- CaZrGeO5 (space group P-1): hybrid DFT (HSE06) volume 13.3 Å³/atom
- BiMg<sub>2</sub>FeO<sub>6</sub> (space group R3, No. 146): DFT (r2SCAN) shear modulus of elasticity 77 GPa, elastic modulus 198 GPa